Calculations on an Al atom (bonded to 5 O at 1.79 to 2.01 Å and 1 Cl at 2.49 Å; bonded to the added Cl; 3.5 Å into the amorphous Al2O3 from the electrode's outer plane) at interstitial Cl (2.2 Å into the amorphous Al2O3 from the electrode's outer plane) in a stack of a-Al2O3 between two Mo(110) contacts (6.2 extra O/nm²) with r2SCAN ΔSCF (remark: atoms' shifts narrowly missed their lab check; one small model of the interface; the stack has a lower, rebuilt form; includes a wider rearrangement of the stack; the frozen core made Al's shifts 12% off in test molecules) yield a defect-induced shift in the Al 2p binding energy of the same atom of -0.19 eV.
With PBEsol ΔSCF on HSE06 geometries, we obtain for an Al atom (bonded to 3 O at 1.76 to 1.86 Å and 1 Al at 2.77 Å; 1.5 Å from the defect's centre; 2.0 Å into the amorphous Al2O3 from the interface) at an O vacancy (charge 0; 2.1 Å into the amorphous Al2O3 from the interface) in a stack of amorphous Al2O3 film on amorphous In3GaZn2O8 (remark: atoms' shifts narrowly missed their lab check; one small model of the interface; the frozen core made Al's shifts 12% off in test molecules) an Al 2p binding energy shift relative to the average inside the defect-free amorphous Al2O3 of -0.85 eV, an initial-state component of the Al 2p binding-energy shift, referenced to the average peak position inside the pristine a-Al2O3 of -0.15 eV and a core-hole relaxation contribution to the Al 2p chemical shift vs. the defect-free a-Al2O3 interior average of -0.70 eV.